First-principles data

SnGe6Se3Te4 [Cm, monoclinic], neutral Ge vacancy (site 4 of 6), pure-element reservoirs, 42-atom supercell; r²SCAN+rVV10 (remark: doubtful); formation energy E_f 0.32 eV
stannite SnCdCu2Te4, As substitutional on Cd, substituted fraction x = 1/4; hybrid DFT (HSE06); substitution energy E_sub 2.60 eV
cobalt pyrophosphate (Co2P2O7) [P21/c, monoclinic], (010) slab, 9.7 Å thick film; HISS (remark: not the ground state); valence band maximum below the vacuum level 8.57 eV
TaZrSi [P4/nmm, tetragonal], neutral Zr vacancy, 24-atom supercell; DFT (r2SCAN); average outward displacement of the defect's nearest neighbors -0.006 Å; maximum host-atom displacement 0.031 Å